Q: What does PBEsol give for Lu2InGaSe6 [No. 187] (at p = 3 GPa)?
A: The volume is 25.2 Å³ per atom.